Compound	Symmetry	System	Method	Remark	Minimum optical phonon frequency ω_min at the Γ point (imaginary modes negative) [1/cm]
aluminium nitride	P-6m2	-	r2SCAN+rVV10	-	-249.5
MoWSe4	Pmmn	+1% strain along the [010] axis, no transverse cell relaxation	MACE-MPA-0+D3(BJ) (machine-learned potential)	-	20.15
TiBaO2	R3m	-	SevenNet-0 (machine-learned potential)	-	79.82
GaInY2S6	P-6m2	-	MACE-MPA-0+D3(BJ) (machine-learned potential)	-	-135.8
BN	P-6m2	+1.5% shear strain between [1-100] and [0001]	vdW-DF-cx	doubtful: differences from other cells or methods may come from unequal k-meshes, smearings or other settings	57.23
rock-salt LiCl	Fm-3m	+2% uniaxial strain along [111]	r2SCAN meta-GGA	doubtful	138.3
PdIrGeSi	Pmn2_1	-	PET-OMat-S (machine-learned potential)	-	84.19
GaAlPSb	R3m	-1.5% biaxial strain in the (10-10) plane	DFT (PBEsol)	-	59.60